[PBEsol ΔSCF on r2SCAN+rVV10 geometries] uncovered (0001) face of ruthenium, Cl atom (bonded to 3 Ru of the surface) of reacted SiMe2Cl2 (split into C2H6ClSi (on Ru) and Cl (on Ru)), coverage 0.99 per nm² (remark: not checked against measurements; other products may be lower): core-level Cl 2p3/2 binding-energy shift (relative to Cl bonded to Si in gaseous SiMe2Cl2, after adding the adsorbate-free surface's work function) = -1.62 eV
[HSE] wurtzite GaN co-doped with Li (12.5% of cation sites) and Zr (25% of cation sites), stress-free, one quasi-random Ga30Zr12Li6N48 cell (remark: not checked against measurements): low-frequency dielectric constant for E ⊥ c, clamped cell = 11.06, ε33^S (static) = 18.80